Compound; Space group; System; Method; Remark; Result
AlBNP; P3m1, trigonal; under 5 GPa pressure; DFT (PBE); -; min. optical phonon freq. at Γ (imag. as negative) 181.1 cm-1
HfTa5Ti4Si6; Amm2, orthorhombic; -; SevenNet-l3i5 (machine-learned potential); -; min. optical phonon freq. at Γ (imag. as negative) 60.53 cm-1
antiperovskite Ti3TlC; -; -; DFT (PBEsol); -; min. optical phonon freq. at Γ (imag. as negative) 143.9 cm-1
γ′-TaCo3; -; -; MACE-MPA-0 (machine-learned potential); -; min. optical phonon freq. at Γ (imag. as negative) 140.7 cm-1
Al3S4; Fd-3m, cubic; -; vdW-DF-C09; -; min. optical phonon freq. at Γ (imag. as negative) 126.2 cm-1
Sc2Ga; P6_3/mmc, hexagonal; -; PET-MAD-S 1.6 (machine-learned potential); -; min. optical phonon freq. at Γ (imag. as negative) 114.3 cm-1
Al3P2As; P3m1, trigonal; -; r²SCAN+D3(BJ)-ATM; -; "min. optical phonon freq. at Γ (imag. as negative) 83.14 cm-1; direction-averaged optical dielectric constant 7.585; polarization-averaged long-wavelength refractive index 2.754; optical birefringence (extraordinary minus ordinary) 0.002"
HfMoN2; P-6m2, hexagonal; -4.5% biaxial strain in (0001), no Poisson relaxation; DFT (PBE); -; min. optical phonon freq. at Γ (imag. as negative) -65.42 cm-1
GeHf2N4; Pm, monoclinic; -; DFT (PBEsol); -; "min. optical phonon freq. at Γ (imag. as negative) 32.64 cm-1; direction-averaged optical dielectric constant 6.506; polarization-averaged long-wavelength refractive index 2.551"
hexagonal vanadium diboride; -; -; r2SCAN meta-GGA; -; min. optical phonon freq. at Γ (imag. as negative) 464.8 cm-1
Ca2TiSnO6; Pmm2, orthorhombic; -; SevenNet-l3i5 (machine-learned potential); -; min. optical phonon freq. at Γ (imag. as negative) 43.68 cm-1
Li4Mg2PbSn; R-3m, rhombohedral; -; SevenNet-l3i5 (machine-learned potential); -; min. optical phonon freq. at Γ (imag. as negative) 41.32 cm-1
ordered Sn1.5Si0.5C; Cm, monoclinic; -; PET-OMat-S (machine-learned potential); -; min. optical phonon freq. at Γ (imag. as negative) 20.33 cm-1
carbon; Fd-3m, cubic; +1.2% (001) biaxial strain; PET-MAD-S 1.6 (machine-learned potential); -; min. optical phonon freq. at Γ (imag. as negative) 1235 cm-1
Ba2NBr; R-3m; -; DFT (PBEsol); -; min. optical phonon freq. at Γ (imag. as negative) 61.97 cm-1
IrCu; R-3m, rhombohedral; -; PET-OMat-S (machine-learned potential); -; min. optical phonon freq. at Γ (imag. as negative) 117.1 cm-1
CaF2-type cobalt disilicide; -; -2.25% (110) biaxial strain; GFN1-xTB (tight binding); -; min. optical phonon freq. at Γ (imag. as negative) 304.3 cm-1
tetragonal hafnium oxide; -; +2.25% (001) biaxial strain; DFT (PBE); -; min. optical phonon freq. at Γ (imag. as negative) -72.10 cm-1
gallium oxide; R3m, rhombohedral; in the unit cell of Al2O3; SevenNet-l3i5+D3(BJ) (machine-learned potential); -; min. optical phonon freq. at Γ (imag. as negative) 133.0 cm-1
TiWO5; Amm2, orthorhombic; -; MACE-MPA-0 (machine-learned potential); -; min. optical phonon freq. at Γ (imag. as negative) -364.1 cm-1
AlInO3; P63/mmc; -; DFT (PBE); -; min. optical phonon freq. at Γ (imag. as negative) 90.45 cm-1
tin monosulfide; -; nanosheet; r2SCAN meta-GGA; doubtful: it relaxed to a cell whose proportions differ from the given one's by over 8%; min. optical phonon freq. at Γ (imag. as negative) 64.38 cm-1
YScPb; I4/mmm; -; PET-OMat-S (machine-learned potential); -; min. optical phonon freq. at Γ (imag. as negative) 58.86 cm-1
rutile-type ruthenium dioxide; -; -; r2SCAN meta-GGA; -; min. optical phonon freq. at Γ (imag. as negative) 181.0 cm-1